tetragonal Zr₂WGe₂ in #127, tantalum-on-zirconium substitution, 1 in every 12 substituted
functional: HSE06 hybrid DFT
remark: doubtful: it includes the strain energy of another functional's geometry
energy of substitution: 1.22 eV

(001) orthorhombic YCo₂In surface in #51, 21.2 Å slab
functional: r2SCAN meta-GGA
total magnetic moment per atom: 0.82 μB/atom

rhombohedral CoCuO₃ in #148
functional: CHGNet 0.3.0 (machine-learned potential)
bulk modulus: 125 GPa

cubic Rb₂NaYCl₆ in #225
functional: DFT (PBEsol)
bulk modulus: 21 GPa